{"compound": "a-SiO2 at a surface coverage of 4.1 OH/nm²", "system": "reaction O-H* + O-B(NMe2)2* → (O)2B(NMe2)* + HNMe2 (later ligand exchange; following O-H* + B(NMe2)3 → O-B(NMe2)2* + HNMe2; the grafted B is bonded to one O of the surface), lateral cell size 1.45 nm²", "method": "transition-state theory on RPBE//r2SCAN+rVV10", "remark": "r2SCAN+rVV10 missed its lab check on barriers; one patch of a glass that a learned potential made", "log10 of the rate constant of crossing the barrier in s⁻¹ (100 °C)": 2.4, "log10 of the rate constant of crossing the barrier in s⁻¹ (200 °C)": 4.5, "log10 of the rate constant of crossing the barrier in s⁻¹ (300 °C)": 5.9, "log10 of the rate constant of crossing the barrier in s⁻¹ (400 °C)": 6.9}